{"compound": "Nb5Ge3", "space_group": "I4/mcm", "method": "r²SCAN", "energy of formation [eV/atom]": -0.55}
{"compound": "Bi4SeS5", "space_group": "#12", "system": "Cu interstitial defect", "method": "the study of a defect (r2SCAN+rVV10, against HSE06's band edges)", "defect's formation energy in mid-gap, under the growth that favours it [eV]": -0.84, "interstitial's formation energy in mid-gap, from its element [eV]": -0.84}
{"compound": "Hf-Al compound Hf2Al", "space_group": "#140", "method": "GGA-PBEsol", "net moment [μB/atom]": 0.00}
{"compound": "Bi2TeS2", "space_group": "#160", "method": "HSE", "calculated band gap [eV]": 0.96}